Simulation summary

[r²SCAN] Sc-Hf-Ir-Pt compound ScHfIrPt (space group F-43m): ħω_p (intraband, unscreened) = 6.37 eV, lowest bulk plasmon energy = 12.90 eV, −ε_1/ε_2 at 633 nm = 1.3, opaque-surface solar absorptance α_sol = 36 %, luminous transmittance of a 10 nm thick film = 61 %, average interband ε₂ between 800 and 2500 nm = 22
[r²SCAN] zirconium sulfide Zr2S3 (space group C2/m): Re ε_r at 633 nm wavelength = -2.2, Im(ε) at 633 nm = 4.7
[r²SCAN] calcium aluminum silicide Ca2AlSi (space group P21/m): plasma frequency = 2.50 eV, RMS Fermi velocity = 3.97 ×10⁵ m/s, resistivity–mean free path product (ρλ) = 33.2 ×10⁻¹⁶ Ω m², ω_p,min = 1.79 eV, maximum plasma energy ħω_p = 2.94 eV, resistivity × MFP along the best axis = 26.7 ×10⁻¹⁶ Ω m²
[r²SCAN] V-Mo-Ru compound V14MoRu (space group P4/mmm): bulk elastic modulus = 192 GPa
[r²SCAN] calcium lanthanum iridium oxide CaLa2IrO6 (space group P21/c), 193Ir Mössbauer spectrum: isomeric shift of iridium referred to Ir metal = -1.05 mm/s
[r²SCAN+rVV10] rubidium lithium silver bromide RbLiAgBr3 (space group P21/m): Rb 4p orbital occupancy per atom = 6.0, occupied Rb 4p band center relative to the valence band maximum = -9.81 eV, Ag 4d orbital occupancy per atom = 9.9, occupied Ag 4d band center relative to the valence band maximum = -2.05 eV, Br 4p orbital occupancy per atom = 5.7, occupied Br 4p band center relative to the valence band maximum = -1.91 eV
[r²SCAN+rVV10 shifted to the HSE06 gap] promethium plutonium bromide PmPuBr5 (space group P21/m): n_∞ = 2.80, ion-clamped dielectric constant = 7.83, optical constant n at 589 nm = 2.12, static electronic birefringence = 0.983, refractive-index anisotropy at 589 nm = 0.399, direct-transition absorption onset at α = 1 × 10⁴ cm⁻¹ = 0.61 eV
[r²SCAN shifted to the HSE06 gap] calcium manganese tungsten nitride Ca2MnWN4 (space group Pmn21): direct-transition absorption onset at α = 1 × 10⁴ cm⁻¹ = 3.17 eV, calculated absorption onset relative to the band gap = 0.11 eV, direct-transition absorption onset at α = 10 × 10⁴ cm⁻¹ = 3.24 eV, absorption coefficient at 589 nm from direct transitions = 0.00 per μm, photovoltaic efficiency limit of a 0.5 μm film from direct optical transitions = 2.9 %